compound, space group, case, theory, remark, result
(11-20)-oriented VZr2C surface, "P63/mmc, No. 194", 4.8 Å thick, DFT-r2SCAN, doubtful, "near-Fermi-level density of states (DOS, window half-width ≈ 0.2 eV) 0.572 states/eV per atom; spin polarization near the Fermi level 50.74 %; largest atomic spin magnetic moment 2.381 μB"
NiNb4P, "P4/mcc, No. 124", -, DFT-HSE06, -, "near-Fermi-level density of states (DOS, window half-width ≈ 0.4 eV) 0.615 states/eV per atom"